[a calculation of masses (PBEsol's bands fitted to HSE06's, with spin-orbit coupling)] Sr3SnSeS3 (space group Cm), carriers: both: p-type Fermi surface complexity factor calculated with the HSE06 hybrid functional = 4.7, assured HSE06 complexity factor for holes = 4.7, smallest HSE06 direct gap between the top two valence bands near the band edge = 2.07 eV
[a calculation of masses (PBEsol's bands fitted to HSE06's, with spin-orbit coupling)] cesium calcium iodide (space group P63/mmc, #194), carriers: both: p-type Fermi surface complexity factor calculated with the HSE06 hybrid functional = 2.3, assured HSE06 complexity factor for holes = 2.3, smallest HSE06 direct gap between the top two valence bands near the band edge = 0.11 eV